Simulation summary

| formula | symmetry | system | method | remark | result |
|---|---|---|---|---|---|
| Hf3TiS2Se6 | C2 | sheet, 1 layer | rev-vdW-DF2 | - | E$_{form}$ -1.3 eV per atom |
| trigonal AgBi$_2$Ni | #164 | - | r2SCAN meta-GGA | - | a-axis length 4.299 Å; c lattice constant 5.642 Å; mass per unit volume 10.75 g/cm^3; average nearest-neighbor distance 2.757 Å; shortest interatomic distance 2.736 Å |
| monoclinic CHf$_5$N$_4$ | #12 | (100) surface plane, slab thickness = 9.2 Å | r2SCAN meta-GGA | - | vacuum work function 4.0 eV |
| triclinic CsS$_2$SeTi | #2 | (110) surface plane, slab thickness = 13.7 Å | SCAN+rVV10 | - | ionisation energy 4.2 eV |
| AgBSe2 | - | Ge substituting for B in a sheet, 1 in 8 | HISS | doubtful | electron affinity 4.7 eV |
| tetragonal CuFe$_2$Zr$_3$ | #123 | (110) surface plane, slab thickness = 6.6 Å | PET-OMat-S (machine-learned potential) | - | surface formation energy 1.6 J/m² |
| In$_3$ScZr$_3$ | - | (0001) thin film, around 12 Å in thickness, indices relative to the ordered structure's axes, outermost In exchanged for Ga | HISS | doubtful: this k-mesh is coarse for a metal | vacuum work function 3.8 eV |
| In2AlPSb2 | P3m1 | neutral Sb vacancy (site 1 of 4), 48-atom cell, from the pure elements | rev-vdW-DF2 | doubtful: it includes the strain energy of another functional's geometry | formation energy E$_f$ 1.8 eV |
| tetragonal Pt₃Al | No. 127 | Bi substitutional on Al, 1/8 substitution | r²SCAN+SOC | doubtful: it includes the strain energy of another functional's geometry | energy of substitution 3.5 eV |
| Ti3Te2 | I4/mmm | neutral Te vacancy, 45-atom cell, Ti-rich | optB86b-vdW | doubtful: it includes the strain energy of another functional's geometry | formation energy E$_f$ 1.2 eV |
| hexagonal C$_2$InMgZr$_4$ | #187 | Sn$_{In}$ defect, on 1 of 4 sublattice sites | r2SCAN meta-GGA | - | near-Fermi-level density of states (DOS, window half-width ≈ 0.4 eV) 0.494 states/eV per atom |
| orthorhombic GeLaNRu$_2$ | #63 | neutral V$_{Ge}$ defect, 30-atom supercell, referenced to the pure elements | PET-OMAD-S (machine-learned potential) | - | formation energy E$_f$ 3.5 eV |